DFT results

Fe6AlSi [Fm-3m]
functional: r²SCAN
E<sub>f</sub>: -0.19 eV/atom

terbium iridium silicide (Tb<sub>2</sub>Ir<sub>3</sub>Si) [P6<sub>3</sub>/mmc], (0001) facet
functional: r²SCAN
vacuum work function: 2.71 eV

PbLa<sub>2</sub>Bi<sub>9</sub>O<sub>2</sub>Se<sub>7</sub> [Cm]
functional: r²SCAN
density: 7.82 g cm⁻³
E<sub>hull</sub> (compound itself excluded from the hull): 117 meV/atom
energy of cohesion: 3.52 eV/atom
D(E<sub>F</sub>): 0.15 per eV per atom

Ti2Cu12O [P-3]
functional: r²SCAN
density: 8.33 g cm⁻³
E<sub>hull</sub> (compound itself excluded from the hull): 63 meV/atom
energy of cohesion: 4.27 eV/atom
D(E<sub>F</sub>): 0.45 per eV per atom

intermetallic GaAl<sub>12</sub> [R-3], slab: large
functional: r²SCAN
fluorine adsorption energy calculated with the r²SCAN functional: -1.49 eV

SrB3C3 [Pm-3n]
functional: r²SCAN
net spin moment: 0.00 μB/atom

cesium rubidium calcium fluoride (Cs<sub>2</sub>RbCa<sub>2</sub>F<sub>7</sub>) [I4/mmm]
functional: r2SCAN+rVV10
net spin moment: 0.00 μB/atom

cesium rubidium magnesium phosphide (CsRbMg<sub>2</sub>P<sub>2</sub>) [P4/nmm]
functional: r²SCAN
density: 3.25 g cm⁻³
E<sub>hull</sub> (compound itself excluded from the hull): 0 meV/atom
energy of cohesion: 2.72 eV/atom